Computed values

rhombohedral CuAlAsI (space group R3m), two-dimensional crystal, 1-layer-thick film / PBE+D3(BJ) / density of states within about 0.2 eV of the Fermi energy: 0.633 states/eV per atom